Simulation summary

crystal  space group  system  functional  remark  result  observed
AlIrMgTi  F-43m, cubic  (111) surface, outermost layer a half-occupied layer of Mg, subsurface Ti, from the bulk band edges  hybrid DFT (HSE06)  -  electron affinity (EA) 2.07 eV  -
Ca<sub>2</sub>O<sub>6</sub>SbSc  P2<sub>1</sub>/c, monoclinic  Ca-site La  r²SCAN with HSE06 band edges  -  unpaired electron number in the q = +1 state 0.00; unpaired electron number in the q = 0 state 1; unpaired electron number in the q = -1 state 0.00  -
smithsonite (CO<sub>3</sub>Zn)  R-3c, rhombohedral  Zn-site Eu  r²SCAN with HSE06 band edges  -  unpaired electron number in the q = +1 state 6; unpaired electron number in the q = 0 state 7  -
C<sub>2</sub>TbW  Pnma, orthorhombic  (100) surface, outermost layer C, subsurface C and TbW  DFT (r2SCAN)  -  specific surface energy 2.40 J m⁻²  -
Pd<sub>4</sub>Se  P-42<sub>1</sub>c, tetragonal  (001) surface, outermost layer a half-occupied layer of Se, subsurface 2 Pd  DFT (r2SCAN)  -  outward displacement of the outermost Se atoms relative to the slab centre 0.00 Å  -
O<sub>9</sub>P<sub>2</sub>SrV<sub>2</sub>  Pnma, orthorhombic  (001) surface, outermost layer O, subsurface O and VO<sub>2</sub>P  r²SCAN+U  -  sphere-integrated magnetic moment of the topmost vanadium atoms 1.52 Bohr magnetons  -
Ag2CdGeTeSe3  Cm  (110) surface, ending in half a plane of Se over Ag and Se, from the bulk band edges  hybrid DFT (HSE06)  -  ionisation energy 6.08 eV  -
orthorhombic-I O<sub>2</sub>Zr  Pbca, orthorhombic  (011) surface, outermost layer Zr, subsurface 2 O  DFT (r2SCAN)  -  specific surface energy 1.47 J m⁻²  O2Zr (monoclinic, P21/c): mean surface energy = 3.4 J/m² (surface enthalpy, anhydrous surface, averaged over facets, calorimetry on nanoparticles)
Ba4Sb6O19  I23  Sb vacancy, in the growth that favours it most  r²SCAN with HSE06 band edges  -  formation energy with the Fermi level at midgap 7.52 eV  -
Mo2MnB2  P4/mbm  (100) surface, ending in half a plane of Mn over B  DFT (r2SCAN)  -  specific surface energy 3.17 J m⁻²  -
O<sub>4</sub>Ti<sub>2</sub>V  Fdd2, orthorhombic  (010) surface, outermost layer 2 O, subsurface Ti<sub>2</sub>V  r²SCAN+U  -  sphere-integrated magnetic moment of the topmost titanium atoms 0.51 Bohr magnetons; sphere-integrated magnetic moment of the topmost vanadium atoms 2.05 Bohr magnetons  -
AlN  -  missing Al atom paired with N-site C  hybrid DFT (HSE06)  C_N–v_Al can rearrange into a lower defect  metastable charge-state transition level (-/2-) referenced to the VBM 2.40 eV; metastable charge-state transition level (-/2-) under the CBM 3.19 eV  -
LiPdPaS3  Cmcm  -  r²SCAN+rVV10  -  interlayer binding energy without relaxation of the isolated layer 60.9 meV/Å²; interlayer d-spacing of the bulk 6.09 Å; closest interlayer contact distance 3.12 Å  -
zinc-blende ZnSe  F-43m  Cl on Se's site next to a vacancy of Se  DFT (r2SCAN)  the host may rearrange around Cl_Se–v_Se(+1); the host may rearrange around Cl_Se–v_Se(0)  metastable charge-state transition level (+/0) referenced to the VBM 1.62 eV  -
CdTe<sub>2</sub>Zn  P-4m2, tetragonal  Te<sub>i</sub> migration, path: the easiest  HSE06 on a learned potential's paths  -  diffusion barrier 0.24 eV  -
CdTe  -  missing Cd atom paired with Te-site I  hybrid DFT (HSE06)  shallow levels aren't counted  most positive stable net charge 1 e; lowest stable charge state q<sub>min</sub> -1 e  -